{"formula": "Mo1 O3 Y1", "sg": "Pnma", "xc": "r2SCAN+U", "4d orbital population per Y atom (occupied states)": 1.2, "normalized first moment of the occupied Y 4d projected density of states about the VBM [eV]": -4.26, "4d orbital population per Mo atom (occupied states)": 4.1, "normalized first moment of the occupied Mo 4d projected density of states about the VBM [eV]": -2.81, "2p orbital population per O atom (occupied states)": 5.0, "normalized first moment of the occupied O 2p projected density of states about the VBM [eV]": -3.84}
{"formula": "KNa2NpF6", "sg": "R3", "xc": "r2SCAN shifted to the HSE06 gap", "long-wavelength index of refraction": 1.47, "optical dielectric constant": 2.15, "real refractive index (589 nm)": 1.48, "double refraction at long wavelengths": 0.017, "birefringence Δn at 589 nm": 0.023, "Abbe value": 39}
{"formula": "Au1 Ca3 Rh2", "sg": "P4/mmm", "xc": "r2SCAN meta-GGA", "width of the hyperbolic region [eV]": 0.00, "interband ε2 averaged over 800–2500 nm": 41}
{"formula": "Ba1 Cl6 U1", "sg": "R-3", "xc": "r2SCAN+U", "net magnetic moment μ [μB per atom]": 0.25}
{"formula": "I6 Rb1 Sb1 Sn1", "sg": "P312", "xc": "r2SCAN+rVV10", "normalized first moment of the occupied Sb 5s projected density of states about the VBM [eV]": -8.28, "5p orbital population per Sb atom (occupied states)": 2.4, "5p orbital population per I atom (occupied states)": 5.3, "normalized first moment of the occupied I 5p projected density of states about the VBM [eV]": -1.75}
{"formula": "Al9 Ca2 Sr1", "sg": "R-3m", "xc": "r2SCAN meta-GGA", "shear modulus G [GPa]": 35.9, "Young's modulus of elasticity [GPa]": 90.3, "transverse contraction ratio": 0.26, "density ρ [g/cc]": 2.73, "hydrostatic bulk modulus [GPa]": 61.9, "elastic anisotropy index Aᵁ": 0.21}
{"formula": "Tl3IBr2", "sg": "P-3m1", "xc": "r2SCAN shifted to the HSE06 gap with spin–orbit coupling", "calculated absorption onset relative to the band gap [eV]": 0.06, "direct absorption edge (α = 10 μm⁻¹) [eV]": 3.14, "direct contribution to the absorption coefficient at 589 nm [per μm]": 0.00, "ideal PCE at 0.5 μm absorber thickness (direct transitions only) [%]": 14.5}
{"formula": "Cr1 Hf1 O6 Sn1", "sg": "P-31c", "xc": "r2SCAN with spin–orbit coupling", "magnetocrystalline anisotropy constant [MJ/m³]": -0.24, "MCA energy [meV per magnetic atom]": -0.15, "magnetic polarization J (spin only) [T]": 0.23}
{"formula": "CsCdScO3", "sg": "Cmcm", "xc": "r2SCAN shifted to the HSE06 gap", "refractive index at 589 nm for light polarized along a": 1.97, "index of refraction for b-polarized light (589 nm)": 2.01, "index of refraction for c-polarized light (589 nm)": 1.96}
{"formula": "Ni4 Pt4 W1", "sg": "I4/mmm", "xc": "r2SCAN meta-GGA", "logarithmic volume derivative of the magnetic moment": 4.61, "hydrostatic bulk modulus [GPa]": 244}
{"formula": "Br6 Cu1 Rb1", "sg": "P-1", "xc": "r2SCAN+rVV10", "average volume per atom [Å³/atom]": 29.9}
{"formula": "Ba1 Li1 O5 Pu1", "sg": "C2/c", "xc": "r2SCAN+U", "net magnetic moment μ [μB per atom]": 0.00}
{"formula": "Ir2 La1 Ni1", "sg": "R-3m", "xc": "r2SCAN meta-GGA", "bulk modulus B [GPa]": 185}
{"formula": "Cu1 Ga2 Mg8", "sg": "C2/m", "xc": "r2SCAN meta-GGA", "3d orbital population per Cu atom (occupied states)": 9.9, "band center ε_3d − EF of occupied Cu states [eV]": -3.33, "4s orbital population per Ga atom (occupied states)": 1.7, "band center ε_4s − EF of occupied Ga states [eV]": -6.46, "4p orbital population per Ga atom (occupied states)": 3.9, "band center ε_4p − EF of occupied Ga states [eV]": -2.50}
{"formula": "Ag1 Ba2 N1 Ru1", "sg": "P4/mmm", "xc": "r2SCAN+rVV10", "bare conduction-electron plasma energy Ep [eV]": 4.06, "smallest principal Drude plasma energy ħω_p [eV]": 2.50, "energy of the lowest-lying plasmon [eV]": 7.58, "threshold photon energy ħω_ib for interband absorption [eV]": 0.54, "negative of the ratio of the real to the imaginary part of the permittivity at 633 nm": 0.33, "solar absorptivity of the opaque material [%]": 48}
{"formula": "Au1 Hf2 Pd6", "sg": "C2/m", "xc": "r2SCAN meta-GGA", "dNN(Hf–Pd) [angstrom]": 2.74, "nearest-neighbour spacing d(Pd–Pd) [angstrom]": 2.78, "dNN(Pd–Au) [angstrom]": 2.81}
{"formula": "In1 La12 Sn3", "sg": "P4/mmm", "xc": "r2SCAN meta-GGA", "La 5d projected DOS at the Fermi level (states/eV per La atom)": 1.21, "La 4f projected DOS at the Fermi level (states/eV per La atom)": 0.13, "In 5s projected DOS at the Fermi level (states/eV per In atom)": 0.014, "In 5p projected DOS at the Fermi level (states/eV per In atom)": 0.31, "Sn 5s projected DOS at the Fermi level (states/eV per Sn atom)": 0.012, "Sn 5p projected DOS at the Fermi level (states/eV per Sn atom)": 0.27}
{"formula": "Hf1 In3 Ti4", "sg": "P4/mmm", "xc": "r2SCAN meta-GGA", "Hf 5d projected DOS at the Fermi level (states/eV per Hf atom)": 0.73, "Ti 3d projected DOS at the Fermi level (states/eV per Ti atom)": 0.84, "In 5s projected DOS at the Fermi level (states/eV per In atom)": 0.011, "In 5p projected DOS at the Fermi level (states/eV per In atom)": 0.24}
{"formula": "B2 Rh5 Sc2 Si1", "sg": "P4/mbm", "xc": "r2SCAN meta-GGA", "ρλ figure of merit along the worst transport axis [×10⁻¹⁶ Ω m²]": 120}
{"formula": "Ba2 Bi2 O13 Si4", "sg": "C2/c", "xc": "r2SCAN meta-GGA", "elastic constant C46 [GPa]": -10.3}
{"formula": "YPtAuZn", "sg": "R3m", "xc": "r2SCAN meta-GGA", "shear modulus G [GPa]": 34.4, "Young's modulus of elasticity [GPa]": 93.0, "transverse contraction ratio": 0.35, "density ρ [g/cc]": 11.6, "hydrostatic bulk modulus [GPa]": 101, "elastic anisotropy index Aᵁ": 0.45}
{"formula": "Nb1 Zr1", "sg": "Pmmn", "xc": "r2SCAN meta-GGA", "Zr 4d projected DOS at the Fermi level (states/eV per Zr atom)": 1.12, "Nb 4d projected DOS at the Fermi level (states/eV per Nb atom)": 1.16}
{"formula": "Co3 Cu3 O16 Te2", "sg": "P1", "xc": "HSE06 hybrid DFT", "calculated band gap Eg [eV]": 1.52}
{"formula": "W4 Y1 Zr1", "sg": "F-43m", "xc": "r2SCAN meta-GGA", "L*": 83, "CIELAB a* (+ red, − green)": -2, "colour coordinate b*": 0.00, "CIELAB chroma C*": 2}
{"formula": "Cr2 Ti1 V6", "sg": "C2/m", "xc": "r2SCAN meta-GGA", "Ti 3d projected DOS at the Fermi level (states/eV per Ti atom)": 1.07, "V 3d projected DOS at the Fermi level (states/eV per V atom)": 1.13, "Cr 3d projected DOS at the Fermi level (states/eV per Cr atom)": 0.88}
{"formula": "Mn4 O13 Sr7", "sg": "P21/c", "xc": "r2SCAN+U shifted to the HSE06 gap", "direct absorption edge (α = 1 μm⁻¹) [eV]": 3.66, "calculated absorption onset relative to the band gap [eV]": 0.02, "direct absorption edge (α = 10 μm⁻¹) [eV]": 4.47, "direct contribution to the absorption coefficient at 589 nm [per μm]": 0.00, "ideal PCE at 0.5 μm absorber thickness (direct transitions only) [%]": 0.6}
{"formula": "Al12 Ca1 O27 Si4", "sg": "P-3", "xc": "r2SCAN meta-GGA", "energy separation ΔE to the next valence band [eV]": 0.00}
{"formula": "K1 Sb1 Se2", "sg": "P-1", "xc": "r2SCAN+rVV10", "energy separation ΔE to the next valence band [eV]": 0.03}
{"formula": "K2 Li1 Nb1 O4", "sg": "P21/c", "xc": "r2SCAN meta-GGA", "average net Bader charge per K atom [e]": 0.84, "average net Bader charge per Li atom [e]": 0.90, "average net Bader charge per Nb atom [e]": 2.63, "average net Bader charge per O atom [e]": -1.30}
{"formula": "Mo1 Ru7", "sg": "P-6m2", "xc": "r2SCAN meta-GGA", "mean Bader basin volume V_Bader of Mo [Å^3]": 12.5, "mean Bader basin volume V_Bader of Ru [Å^3]": 13.9}
{"formula": "Cu1 Ga1 Ni1 Pt1", "sg": "Pmmm", "xc": "r2SCAN meta-GGA", "shear modulus G [GPa]": 80.3, "Young's modulus of elasticity [GPa]": 212, "transverse contraction ratio": 0.32, "density ρ [g/cc]": 12.6, "hydrostatic bulk modulus [GPa]": 200, "elastic anisotropy index Aᵁ": 0.55}
{"formula": "Fe14 Ga1 Ge1", "sg": "Cmmm", "xc": "r2SCAN meta-GGA", "3d orbital population per Fe atom (occupied states)": 6.8, "band center ε_3d − EF of occupied Fe states [eV]": -2.49, "4s orbital population per Ga atom (occupied states)": 1.3, "band center ε_4s − EF of occupied Ga states [eV]": -7.66, "4p orbital population per Ga atom (occupied states)": 2.8, "band center ε_4p − EF of occupied Ga states [eV]": -4.08}